Calculated properties

compound; space group; case; theory; result
tellurium monoiodide; -; 2D sheet, isotropic in-plane strain of +0.75%; PET-MAD-S 1.6 (machine-learned potential); "strain-induced change in total energy 0.320 meV/atom; mean normal membrane stress (tension positive) 0.129 N/m"
ordered NaTa0.5Nb0.5O3; R3, no. 146; +1% strain applied along the [0001] axis; PBE; "strain-induced change in total energy 0.555 meV/atom; σ_uniaxial (tensile > 0) 1.644 GPa"
SiO2; Pna21; -3% uniaxial strain along [001]; PBE; "strain-induced change in total energy 3.385 meV/atom; σ_uniaxial (tensile > 0) -1.983 GPa"
HfTi3O8; C2/m; +3% biaxial strain in the (100) plane; MACE-MPA-0+D3(BJ) (machine-learned potential); "strain-induced change in total energy 18.48 meV/atom; mean in-plane stress (negative in compression) 9.075 GPa"
NbVO5; Pmn21, no. 31; -3% uniaxial deformation along [010], cell otherwise fixed; PET-OMat-S (machine-learned potential); "strain-induced change in total energy 4.802 meV/atom; σ_uniaxial (tensile > 0) -4.213 GPa"
ordered Cd0.5Zn0.5Se; R3m, no. 160; (0001) plane strained biaxially by +2%; LDA; "strain-induced change in total energy 5.920 meV/atom; mean in-plane stress (negative in compression) 2.029 GPa"
CsCl-type RuSi; Pm-3m; +3% biaxial strain in the (110) plane; vdW-DF-C09; "strain-induced change in total energy 26.89 meV/atom; mean in-plane stress (negative in compression) 11.03 GPa"
platinum disulfide; -; 2D sheet, isotropic in-plane strain of +4.8%; PBE; "strain-induced change in total energy 54.23 meV/atom; mean normal membrane stress (tension positive) 4.561 N/m"
AsPN2Cl4; Cm, no. 8; +4.5% strain applied along the [010] axis; PET-MAD-S 1.6+D3(BJ) (machine-learned potential); "strain-induced change in total energy 1.437 meV/atom; σ_uniaxial (tensile > 0) 0.431 GPa"
SnPtSe4; P2/m, no. 10; (100) plane strained biaxially by +0.5%; r²SCAN+D3(BJ); "strain-induced change in total energy 0.538 meV/atom; mean in-plane stress (negative in compression) 0.738 GPa"
ordered ZnS0.5Se0.5; P-4m2, no. 115; -0.5% strain applied along the [100] axis; Stillinger-Weber (force field); "strain-induced change in total energy 0.135 meV/atom; σ_uniaxial (tensile > 0) -0.417 GPa"
YZnGaO4; R3m, no. 160; (10-10) plane strained biaxially by +0.8%; SevenNet-0 (machine-learned potential); "strain-induced change in total energy 1.005 meV/atom; mean in-plane stress (negative in compression) 1.571 GPa"